Simulation summary

A15 Nb₃Pt (Pm3̄n) | MS2 | ΔE_f: -0.44 eV per atom
SnPt₂S₄Se₂ (P3m1) | rVV10 (remark: doubtful: the gap is so narrow that the bands may be inverted) | hole effective mass (harmonic mean over directions): 0.788 mₑ
FrRb2Ag3P2 (R-3m) | MS2 | hole effective mass (harmonic mean over directions): 0.597 mₑ
ZrV₃In₂C₂ (P3m1) | DFT (PBEsol) | room-temperature resistivity: 67.4 uOhm cm